Simulation summary

AgInBi in Immm, orthorhombic, (001) surface, 5.9 Å thick film / PET-OMAD-S (machine-learned potential) / E<sub>surf</sub>: 0.73 J/m²
rutile germanium dioxide / SCAN / photon energy at which the absorption coefficient reaches 10 μm⁻¹: 4.742 eV / R(589 nm): 11.58 % / refractive index n (λ = 589 nm): 2.031 / extinction coefficient k at 589 nm: 0.000 / refractive index n (λ = 193 nm): 2.295 / extinction coefficient k at 193 nm: 0.297 [lab value: refractive index 2.05 (tetragonal, rutile)]
SrLaAgTe<sub>3</sub> in P2<sub>1</sub>/m, monoclinic / DFT (PBEsol) / average electron effective mass: 0.38 mₑ
InAl2GaAs2P2 in Pmm2 / DFT (r2SCAN) / formation energy referenced to the Pmm2 phases of InGa<sub>3</sub>As<sub>2</sub>P<sub>2</sub> and InAl<sub>3</sub>As<sub>2</sub>P<sub>2</sub>: 0.088 meV per atom
BaInCrF<sub>6</sub> in P3m1, trigonal / DFT (r2SCAN) / max. atomic spin moment m<sub>s</sub>: 2.541 μB
gallium(III) selenide (Ga<sub>2</sub>Se<sub>3</sub>) in I4<sub>1</sub>md, tetragonal / DFT (r2SCAN) / a-axis length: 7.122 Å / c: 11.11 Å
In<sub>4</sub>GaAs<sub>2</sub>Sb<sub>3</sub> in Imm2, orthorhombic, (100) surface, 6.7 Å thick film / hybrid DFT (HSE06) / VBM depth below vacuum: 4.97 eV
CaBSi in P-6m2, hexagonal / PET-OMat-S (machine-learned potential) / V/N: 16.1 Å³ per atom
UCoAl in P-62m, hexagonal, (10-10) surface, 5.6 Å thick film / DFT (r2SCAN) (remark: doubtful) / average DOS within approximately ±0.2 eV of the Fermi level: 0.886 states/eV per atom / degree of spin polarisation around E<sub>F</sub>: 43.71 % / max. atomic spin moment m<sub>s</sub>: 2.052 μB
Tl2RuCl2Br4 in C2/m, (110) surface, 17.0 Å film / DFT (r2SCAN) / max. atomic spin moment m<sub>s</sub>: 1.418 μB
Ba<sub>2</sub>Sc<sub>2</sub>O<sub>5</sub> in Pbam, orthorhombic, P<sub>O</sub> defect (site 2 of 3), substituted fraction x = 1/20 / r2SCAN+D3(BJ)-ATM / ΔE<sub>sub</sub>: 6.61 eV
lithium thiogallate (LiGaS<sub>2</sub>) in I-42d, tetragonal / AM05 (remark: doubtful: it includes the strain energy of another functional's geometry) / formation energy from the elements: -0.98 eV atom⁻¹
Ba2Cu2O3 in C2/m, (100) surface, 19.4 Å film / rVV10 (remark: doubtful: it includes the strain energy of another functional's geometry) / E<sub>surf</sub>: 0.66 J/m²
Cs<sub>2</sub>BaSn<sub>2</sub>Te<sub>4</sub> in C2/m, monoclinic, Vac<sub>Te</sub><sup>0</sup> defect (7-fold site), 27-atom supercell, referenced to the pure elements / DFT (PBEsol) / formation energy: 1.93 eV
V<sub>2</sub>MoB<sub>4</sub> in Immm, orthorhombic, (100) surface, 6.0 Å thick film / hybrid DFT (HSE06) / calculated bandgap: 0.00 eV
TiCrN<sub>2</sub> in P-3m1, trigonal / PBEsol+DMFT (remark: not the ground state) / maximum PM-phase persistent d-shell moment: 2.888 μB / largest instantaneous d-shell magnetic moment: 3.120 μB